Computed values

formula	case	functional	remark	core-level Mo 3d5/2 binding energy (from the Fermi level, calibrated to one measured line) [eV]	core-level Mo 3d5/2 binding-energy shift (relative to the substrate's own line) [eV]
bare Mo(110)	surface Mo atom (bonded to H and 10 Mo, and to Si of the adsorbate; level with the adsorbate-free surface's top heavy atom; one of 2 alike) beside reacted SiH2 (split into SiH (on Mo) and H (on Mo)), coverage 0.89 per nm²	RPBE ΔSCF on r2SCAN+rVV10 geometries	its lab check passed, but had no case like this; other products may be lower	227.71	-0.18